DFT results

r2SCAN+rVV10 predicts that the reaction N-H* + N-Ti(NMe2)3* → (N)2Ti(NMe2)2* + HNMe2 (later ligand exchange; following N-H* + Ti(NMe2)4 → N-Ti(NMe2)3* + HNMe2; the grafted Ti is bonded to one NH of the surface) on β-Si3N4(0001) surface with 6.0 NH2/nm² and 6.0 NH/nm² (calculated in a cell of 1.50 square nanometers) (remark: may be largely strain) has a new Ti-N bond length in the product of 2.01 Å.